DFT results

low-density amorphous InGaZnO4 (5.24 g/cm³), In atom (neighbours O at 2.04, 2.08, 2.09, 2.31, 2.41 and 2.44 Å; nearest metal Zn at 2.83 Å), quenched structure 4, no defects by HSE06 ΔSCF on r²SCAN geometries (remark: not checked against measurements; a learned potential made the glass) -> core-electron binding energy shift ΔCEBE of In 3d from the In mean in the defect-free film -0.27 eV
C2H4 adsorbed on the amorphous SiO2 surface carrying 4.1 OH per square nanometre, coverage 0.69 per nm², reacted: 1 of its C on 1 Si, 1 of its C on 1 O, inserted into a surface bond, and in the surface 1 Si-O bond opened by rev-vdW-DF2//r²SCAN+rVV10 (remark: the same calculation in r2SCAN+rVV10 missed its lab check; one small patch, and a learned potential made the glass; the surface is metastable, as it has a lower form; other products may be lower) -> reactive adsorption energy from the gas (negative if exothermic) -0.48 eV
hydrogen-terminated Si(001)-2×1 surface, in-plane strain +3.0% (positive = tensile), reaction SiH2(g) + H* → SiH3* (insertion in a surface bond) at a surface Si atom, surface supercell of 2.51 nm² by r²SCAN+rVV10 (remark: a structure isn't fully relaxed) -> difference in zero-point energy between the product and the separated reactants (product minus reactants) 0.15 eV
bare Ru(0001) slab, reaction [C2H2N3]H* + HfCp(NMe2)3 → [C2H2N3]Hf(C5H5)(NMe2)2* + HNMe2 (HfCp(NMe2)3 = (cyclopentadienyl)tris(dimethylamido)hafnium) at a full inhibitor layer of 1,2,4-triazole (bound by triazole → C2H3N3*; 3.8 per nm²), at a gas pressure of 10 Pa, in a 1.57 nm² simulation cell by transition-state theory on r²SCAN+rVV10 (remark: not checked against measurements; with estimated vibrations) -> log₁₀ of the Arrhenius prefactor for the surface reaction starting from the adsorbed state, in s⁻¹, at 250 °C 8.4, log10 k_fwd (k_fwd in s⁻¹, adsorbed reactant) at 250 °C -6.7
dissociation C6H6O ⇌ C6H5O⁻ + H⁺ in water, ligand, in any protonation state: phenolate by DLPNO-CCSD(T)/CBS//B3LYP-D4 plus ωB97M-V/SMD solvation with no outer waters and a literature proton hydration energy (remark: the same calculation in ωB97M-V/SMD missed its lab check; the method's mean absolute error on like measurements is 3.2 log units) -> pK_a at 25 °C 16.5
Rh(111) with 1.0 Br per nm² on its terrace, etch step *RhBr + *Br → RhBr2(g) (the Rh is an adatom, and takes Br from the terrace), 0.99 nm² cell by rev-vdW-DF2//r²SCAN+rVV10 (remark: not checked against measurements; its electronic state is in doubt; r2SCAN+rVV10's magnetism here may be an artefact; the open-shell product is less sure) -> energy of reaction with the products at infinite separation 4.60 eV, E_des(product) 4.82 eV
sapphire (Al2O3), Gd substituting for Al (Gd_Al), neutral, defect concentration 1 × 10²⁰ cm⁻³ by HSE06 (partly with r²SCAN force constants) + T-matrix and Boltzmann transport (remark: the same calculation in r2SCAN missed its lab check; may not be converged in the phonon mesh) -> 300 K lattice thermal conductivity k⊥c 23.9 W m-1 K-1, c-axis lattice thermal conductivity κL at 300 K 24.9 W m-1 K-1
orthorhombic Si2Zr (space group Cmcm), single Zr self-diffusion hop by the vacancy mechanism, jump vector (0, 0, -1) in fractional coordinates, jump length 3.67 Å by LAK + a wind-force scattering model (remark: the same calculation in r2SCAN missed its lab check; its sign is often wrong in transition metals) -> wind effective valence times resistivity, K, with the current parallel to the atomic jump (negative sign for a wind force along the electron flow) -259 μΩ·cm
freestanding (110)-oriented HfO2 thin film 8 cation layers thick, cut from the ferroelectric orthorhombic Pca2_1 phase, polar axis ∥ c, biaxial strain ε = -3%, uncapped by r²SCAN+rVV10 (remark: not checked against measurements; it may have no barrier to the lower form; only metastable) -> ⟨d_bond⟩ in cation layer 1 from the surface (both faces averaged) 2.046 Å, ⟨d_bond⟩ in cation layer 2 from the surface (both faces averaged) 2.101 Å, ⟨d_bond⟩ in cation layer 3 from the surface (both faces averaged) 2.105 Å, ⟨d_bond⟩ in cation layer 4 from the surface (both faces averaged) 2.107 Å
transition state of the gas-phase reaction RuCp2 + SiH(OSiH3)3 → RuHCp + Si(OSiH3)3(cyclo[CHCHCHCHCH]), singlet path, step 1 of 2; second reactant: a molecular model of a hydride; surface modeled: silica by ωB97X-D3(BJ) -> Si–C distance (bond formed in the reaction) 3.23 Å, Mayer bond order for the silicon–carbon bond established in the course of the reaction 0.05
bare W(110) slab, reaction Mo(NtBu)2(NMe2)2 → Mo(NtBu)2(NMe2)* + NMe2* (Mo(NtBu)2(NMe2)2 = bis(tert-butylimido)bis(dimethylamido)molybdenum) at a full inhibitor layer of 3-hexyne (bound by hexyne → C6H9* + ½ H2; 3.4 per nm²), at a gas pressure of 10 Pa, in a 1.48 nm² simulation cell by transition-state theory on rev-vdW-DF2//r²SCAN+rVV10 (remark: not checked against measurements; a higher saddle may lie on the way; a product has no bond to the surface, and might desorb; its electronic state is in doubt; the product can fall back, so it assumes a further step that takes 1 s; with estimated vibrations) -> log10(r_net / s⁻¹) per site at 150 °C, competing reactions neglected -49.6, log10(r_net / s⁻¹) per site at 250 °C, competing reactions neglected -43.9, log10(r_net / s⁻¹) per site at 350 °C, competing reactions neglected -40.0
bare Mo(110) slab, MoCl5 adsorbed on a full inhibitor layer of butylamine (bound by BuNH2 → C4H10N* + ½ H2; 5.9 per nm²), supercell area of 1.54 nm² by r²SCAN+rVV10 (remark: it binds more strongly between the inhibitors; the adsorbed precursor is ionized, so this holds only at about one per cell) -> shortest distance from the molecule's Mo to an inhibitor's H 2.78 Å, precursor Mo height above the top non-hydrogen atom of the undisturbed layer 2.7 Å, Q_Bader(adsorbate) -0.69 e